Calculations on O-site C near the a-Al2O3/a-InGaZn4O7 interface (distance from interface 1 into the amorphous InGaZn4O7: 6.6 Å) with HISS (remark: one site in one model; one charge is only metastable; the glass itself may hold the carrier; includes a wider rearrangement of the stack; an unsure charge correction; the same calculation in HSE06 missed its lab check) yield a trap energy ET − EV for the +4/+3 transition, with respect to the a-InGaZn4O7 valence band of 3.49 eV.

With r²SCAN, we obtain for O interstitial near the amorphous HfO2/amorphous InGaZn4O7 interface (in InGaZn4O7 (amorphous), d = 5.1 Å from interface 2, bonded neighbours 2 Ga + 2 Zn and 2 Ga + 2 Zn in charge states 0 and -2, respectively) (remark: one site in one model; a metastable level in HSE06; the glass itself may hold the carrier; the defect moves or rebonds away from this site; the same calculation in HSE06 missed its lab check) a trap energy ET − EV for the 0/-1 transition, with respect to the a-InGaZn4O7 valence band of 0.85 eV and a trap energy ET − EV for the -1/-2 transition, with respect to the a-InGaZn4O7 valence band of 0.60 eV.